{"compound": "ZnCo₂Sc₃", "space_group": "No. 123", "method": "DFT-PBEsol", "bulk modulus K [GPa]": 110}
{"compound": "HgSb2S2Cl2", "space_group": "C2/m", "method": "DFT-r2SCAN", "bulk modulus K [GPa]": 14}
{"compound": "Ga₄PdNiCo₄Ir₂Mn₄", "space_group": "No. 121", "method": "MACE-MPA-0 (machine-learned potential)", "bulk modulus K [GPa]": 180}
{"compound": "Au₂Ag₂K₄SeS₃", "space_group": "No. 44", "method": "DFT-r2SCAN", "bulk modulus K [GPa]": 34}